When the (100) surface of monoclinic CN₂Sc₆ (C2/m) is calculated with r2SCAN, the electron work function is 2.69 eV. We ran r2SCAN on the (010) surface of orthorhombic ErGeNiSi₂ (Cmmm) (spin-paired calculation) and found that its surface energy σ is 1.54 J m-2. When a neutral V vacancy in ZnV3O(PO4)3 (P21) (V-rich) is calculated with r2SCAN+U, the ΔEf is 3.51 eV. We ran HSE06 on RbCu3TiSe4 (P-43m) and found that its theoretical Eg (direct) is 2.96 eV and its theoretical fundamental gap including spin–orbit effects is 2.37 eV. We ran the study of a defect (r2SCAN+rVV10, against HSE06's band edges) on a Feᵢ center in hexagonal GST-147 (P3̄m1) and found that its defect formation energy for a midgap Fermi level, minimized over the allowed atomic chemical potentials is 1.58 eV and its energy to form the interstitial from its elemental reservoir at a mid-gap Fermi level is 1.46 eV. We ran r2SCAN, initial state alone on monoclinic beryllium diphosphide (BeP₂) (C2/c) (element: P) and found that its mean initial-state EB(P 2p3/2) is 128.13 eV and its range of initial-state P 2p3/2 binding energies across sites is 0.25 eV. When the (100) surface of orthorhombic Li₂O₆SnTe (Pnn2) is calculated with r2SCAN, the surface energy σ is 1.09 J m-2. We ran r2SCAN+D4 on the (100) surface of monoclinic MoNbPtS₇ (C2/m) and found that its surface energy σ is 0.15 J m-2. We ran RPA, on RPBE's structures on the (001) surface of ThCr2Si2-type Co₂ScSi₂ and found that its ΔE_ads of CO at the RPA level is -0.85 eV. When the (101̄0) surface of hexagonal GaNbZr (P6₃/mmc) is calculated with r2SCAN+rVV10, the surface energy σ is 2.40 J m-2. We ran r2SCAN on chalcopyrite CaGeN₂ and found that its optical dielectric constant calculated with r2SCAN is 5.19. When NdCrB4 (Pbam) is calculated with r2SCAN+rVV10, the G-modulus is 192 GPa and the elastic modulus is 434 GPa. We ran r2SCANh on tetragonal Hg₄Se₃Te (I4̄2m) and found that its net spin moment is 0.00 μB/atom. We ran r2SCAN+D4 on 3R-niobium disulfide (R3m) and found that its V/N is 19.9 A^3/atom. When orthorhombic Ca₂Cu₂Sn₃ (Cmcm) is calculated with r2SCAN, the ρ_calc is 5.79 g/cm3, the formation energy with respect to competing phases is 42 meV/atom, the cohesive energy is 3.52 eV per atom and the N(EF) is 0.36 per eV per atom. We ran r2SCAN on the (001) surface of orthorhombic Hf₄N₆Zr (Cmcm) and found that its surface energy σ is 1.61 J m-2.